gas-phase abstraction Sb(N(CH$_3$)$_2$)3 + O → Sb(CH$_3$NCH$_2$)(N(CH$_3$)$_2$)2 + OH
functional: transition-state theory with Eckart tunneling on ωB97M-V//ωB97X-D3(BJ)
remark: in ωB97M-V at 300 °C it's limited by collisions, so only an upper bound; overstated, as the saddle lies below the reactants; the pair may be trapped as a complex
log₁₀ of the second-order rate constant (cm³ molecule⁻¹ s⁻¹) in the infinite-pressure limit at 100 °C: -9.2
log₁₀ of the second-order rate constant (cm³ molecule⁻¹ s⁻¹) in the infinite-pressure limit at 200 °C: -9.2
log₁₀ of the second-order rate constant (cm³ molecule⁻¹ s⁻¹) in the infinite-pressure limit at 300 °C: -9.2
log₁₀ of the second-order rate constant (cm³ molecule⁻¹ s⁻¹) in the infinite-pressure limit at 400 °C: -9.1

amorphous indium zinc oxide with an atomic In:Zn ratio of 2:1, O atom (bonded to 4 In at 2.21 to 2.40 Å), pristine structure from quench run 6
functional: DFT (r2SCAN)
remark: such values missed their lab check; a learned potential made the glass
¹⁷O NMR quadrupolar coupling parameter C_Q: 2.34 MHz
quadrupolar asymmetry parameter η$_Q$: 0.55